First-principles data

adsorbate-free β-Ga<sub>2</sub>O<sub>3</sub>(010), top Ga atom (originally bonded to 3 O) carrying 3 Cl and 1 CH3CN (the surface has 3 H on its O atoms), surface unit cell of 1.37 nm² by r2SCAN+rVV10 (remark: a state may be metastable; the surface is metastable, as it has a lower form) → Ga Bader charge 1.83 e, total Bader charge of the ligands -1.71 e, Δz of the Ga atom (positive outward) 2.19 Å, d<sub>min</sub>(Ga–surface) 1.82 Å, number of surface bonds retained by the Ga atom 1